DFT results

Crystal  Space group  Case  Theory  Result
tetragonal silicon ditelluride  I41/acd, tetragonal  -  r²SCAN+rVV10  formation energy -0.07 eV per atom
orthorhombic BaSrLaAlO5  Ima2, orthorhombic  -  DFT-HSE06  formation energy -3.14 eV per atom
tetragonal Lu2PaNpO8  I-4m2, tetragonal  -  DFT-HSE06  theoretical least direct gap 2.85 eV; density 10.64 g/cm³; energy above competing phases 34 meV/atom
monoclinic Zr5TiMo12O47Se  Cm, monoclinic  -  r²SCAN+rVV10  density 4.00 g/cm³; energy above competing phases 51 meV/atom; cohesive energy 6.16 eV/atom
Li3In3SiTe4Se4  P2  -  r²SCAN+rVV10  formation energy -0.75 eV per atom
CuTaS3  P-1  interstitial H  r²SCAN, against HSE06's band edges  formation energy of interstitial H⁺ at the valence-band top 0.23 eV
cubic MgHfF6  Fm-3m, cubic  -  HSEsol  theoretical band gap 9.79 eV
rhombohedral CuZr2N3  R-3m, rhombohedral  -  DFT-r2SCAN  volume 13.2 Å³ per atom